Calculated properties

- Ni₂AlSi₃ (I4̄2d): r2SCAN enthalpy of formation -0.48 eV/atom
- ordered Cd₀.₅Zn₀.₅As (Pca2₁): TASK calculated difference between the minimum direct gap and the fundamental gap with the TASK functional 0.15 eV